First-principles data

According to DFT-LDA, CaIrCuSi2 (I-4m2) has a ΔE_f of -0.7 eV atom⁻¹.

According to DFT (PBEsol), Rb2Li2SSe (P4mm) has a ΔE_f of -1.2 eV atom⁻¹.

According to optB88-vdW, ordered In0.5Ga0.5Sb (I-42d) (remark: doubtful: it includes the strain energy of another functional's geometry) has a ΔE_f of -0.1 eV atom⁻¹.

According to DFT (PBEsol), CaCu2In (Fm-3m) has a ΔE_f of -0.1 eV atom⁻¹.

At the hybrid DFT (HSE06) level, BeAg2Br4 (I-42m) shows a ΔE_f of -0.8 eV atom⁻¹.

At the PET-OMat-S (machine-learned potential) level, MgAl8 (I4/mmm) shows a ΔE_f of 0.0 eV atom⁻¹.

According to BLYP, MgCd2SSe2 (P3m1) has a ΔE_f of -0.8 eV atom⁻¹.

According to SCAN+rVV10, NaLaTe2 (R-3m) has a ΔE_f of -1.6 eV atom⁻¹.

According to DFT (PBEsol), Mo3Al5 (Cmmm) has a ΔE_f of -0.1 eV atom⁻¹.

At the PET-OMat-S (machine-learned potential) level, ordered Sn0.25Si0.25Ge0.5 (Pmm2) shows a ΔE_f of 0.1 eV atom⁻¹.

At the optPBE-vdW level, Ag3SbS2TeSe (P1) shows a ΔE_f of -0.1 eV atom⁻¹.

According to DFT (r2SCAN), CsHS (P2_1/m) has a ΔE_f of -0.9 eV atom⁻¹. In experiments on CsHS (Pm-3m), the formation enthalpy is -263.2 kJ/mol.